Ba$_2$Ta$_2$TeO$_{10}$ [Pbca, orthorhombic] was studied in r2SCAN, where its Bader partial charge averaged over Ba sites equals 1.69 e, its Bader partial charge averaged over Ta sites equals 2.95 e, its Bader partial charge averaged over Te sites equals 3.46 e and its Bader partial charge averaged over O sites equals -1.27 e.
Within r²SCAN + spin-orbit coupling, C$_{16}$H$_{20}$MnN$_8$O$_6$ [P$\bar{1}$, triclinic] is found to have a MCA constant of 0.0087 MJ/m³, a magnetic anisotropy energy (MAE) of 0.025 meV per magnetic atom and a magnetization due to electron spin of 0.13 T.